Calculated properties

compound  space group  case  method  result
Ta4Mo  C2/m  -  DFT-r2SCAN  DOS within ~0.2 eV of EF 1.009 states/eV per atom; Drude plasma energy ħω_p averaged over directions 6.318 eV; ρ × λ (directional average) 6.977 10⁻¹⁶ Ω m²
TiGaAl  P-6m2  -  DFT-PBEsol  DOS within ~0.2 eV of EF 0.975 states/eV per atom; mean Fermi velocity ⟨vF⟩ 2.537 10⁵ m/s; Drude plasma energy ħω_p averaged over directions 3.968 eV; ab-plane unscreened plasma frequency 3.522 eV; free-carrier plasma energy in the c direction 4.735 eV; ρ × λ (directional average) 11.39 10⁻¹⁶ Ω m²
SrZn3Al  I4mm  -  DFT-r2SCAN  DOS within ~0.2 eV of EF 0.435 states/eV per atom; Drude plasma energy ħω_p averaged over directions 6.075 eV; ab-plane unscreened plasma frequency 5.979 eV; free-carrier plasma energy in the c direction 6.262 eV; ρ × λ (directional average) 11.31 10⁻¹⁶ Ω m²; resistivity–mean free path product in the basal plane 10.93 10⁻¹⁶ Ω m²
Pt2Mo  Immm, no. 71  [100] axis strained by -1.5%, remaining dimensions unchanged  DFT-r2SCAN  DOS within ~0.2 eV of EF 0.587 states/eV per atom; mean Fermi velocity ⟨vF⟩ 5.504 10⁵ m/s; strain energy 5.485 meV per atom; uniaxial tensile stress (negative in compression) -8.122 GPa